- rhombohedral Ba3MnPuS6 (barium manganese plutonium sulfide) in R-3c, #167: r2SCAN+rVV10 crystal density 5.29 g/cm³
- trigonal RbLaPuCl6 (rubidium lanthanum plutonium chloride) in P-31c, #163: r2SCAN+rVV10 minimum lanthanum–chlorine bond distance d_min 2.81 Å, minimum plutonium–chlorine bond distance d_min 2.83 Å, minimum rubidium–chlorine bond distance d_min 3.24 Å
- monoclinic Ba3Sn2S7 (barium tin sulfide) in P21/c, #14: r2SCAN+rVV10 5p-projected electron count per Ba site in the occupied bands 6.0, VBM-referenced center of mass of the occupied Ba 5p partial DOS -11.84 eV, 5s-projected electron count per Sn site in the occupied bands 1.2, VBM-referenced center of mass of the occupied Sn 5s partial DOS -8.08 eV, 5p-projected electron count per Sn site in the occupied bands 2.0, 3p-projected electron count per S site in the occupied bands 5.0
- trigonal HoO8RbS2 in P-3, #147: r2SCAN electron DOS effective mass 0.59 m0, effective density of states at the conduction band edge at 300 K 1.1e+19 per cm³, energy separation to the next conduction band 0.32 eV, effective mass (holes) 9.6 m0, density-of-states mass md* for holes 19 m0, effective density of states at the valence band edge at 300 K 2.1e+21 per cm³
- Dy6FeTe2 in P-62m: r2SCAN+rVV10 Fermi-level density of states 0.72 per eV per atom
- rhombohedral Na2LiSnBr6 (sodium lithium tin bromide) in R3, #146: r2SCAN+rVV10 absolute local spin moment on Sn including SOC 0.24 Bohr magnetons
- tetragonal Rb3InBr4 (rubidium indium bromide) in I4/mmm, #139: r2SCAN+rVV10 distance to the convex hull 28 meV/atom, cohesive energy 3.03 eV/atom, crystal density 3.70 g/cm³
- tetragonal Ca2Pd7InP3 (calcium palladium indium phosphide) in I-4m2, #119: r2SCAN lightness (L*) 78, colour parameter a* 1, b* (CIELAB color) 4, CIELAB chroma C* 4